According to HSE06, antimonselite (Sb<sub>2</sub>Se<sub>3</sub>) has a calculated band gap of 1.40 eV. Experiment gives Sb2Se3 (Pnma) a band gap of 1.2 eV (300 K).

At the HSE06 level, BiIrS in P2<sub>1</sub>3, No. 198 shows a net magnetic moment of 0.00 μB/atom.